Formula & Symmetry & System & Method & Result \\
\hline
Mo₃LiO₄ & Cmmm & under 20 GPa & revTPSS & N(E) within ~0.2 eV of EF 0.413 states/eV per atom \\
NiCoMoSi₃ & R3m & biaxial ε∥ = +1.6%, (0001) plane & DFT (PBE) & N(E) within ~0.2 eV of EF 0.751 states/eV per atom \\
Cu₅Ni & C2/m & biaxial ε∥ = -1%, (001) plane & WC & N(E) within ~0.2 eV of EF 0.417 states/eV per atom \\
LaNi2P2 & I4/mmm & - & DFT (PBE) & N(E) within ~0.2 eV of EF 0.388 states/eV per atom; unscreened plasma energy averaged over polarisation directions 3.928 eV; Drude ħω_p (ab-plane component) 3.731 eV; intraband plasma frequency ωp (E ∥ c) 4.296 eV; (ρλ)_avg over directions 15.55 10⁻¹⁶ Ω m²; (ρλ)_ab 17.39 10⁻¹⁶ Ω m² \\